A surface O atom (bonded to Hf, and to C of the adsorbate; 0.2 Å above the adsorbate-free surface's top heavy atom) beside intact adsorbed hexafluoroacetylacetone (enol) on bare, unpassivated (001) surface of the monoclinic polymorph of HfO2 (coverage 0.95 × 10¹⁴ cm⁻²) was studied in r²SCAN on r²SCAN+rVV10 geometries (remark: the surface is metastable, as it has a lower form; at best metastable, as a reacted form is lower; a bond of the surface opens), where its Bader charge of O (ground state) equals -1.25 e and its Bader charge of O (with the core hole, counting its charge) equals -0.73 e.

Within r²SCAN on r²SCAN+rVV10 geometries, an O atom (bonded to H and O, and to Al of the surface) of intact adsorbed H2O2 on amorphous Al2O3 with 7.2 F per nm² (coverage 0.90 per nm²) (remark: one small patch, and a learned potential made the glass; the surface is metastable, as it has a lower form; a bond of the surface opens) is found to have a Bader charge of O (ground state) of -0.77 e.

Within r²SCAN on r²SCAN+rVV10 geometries, a surface O atom (bonded to Si, and to Si of the adsorbate; accepting an H bond from O; 0.1 Å above the adsorbate-free surface's top heavy atom) beside the adsorbed product of the step O-H* + SiH3(NiPr2) → O-SiH3* + HNiPr2 on α-quartz SiO2(0001) with 9.7 geminal silanols per nm² (coverage 0.70 per nm²) (remark: the product may have lower forms) is found to have a Bader charge of O (ground state) of -1.63 e and a Bader charge of O (with the core hole, counting its charge) of -0.92 e.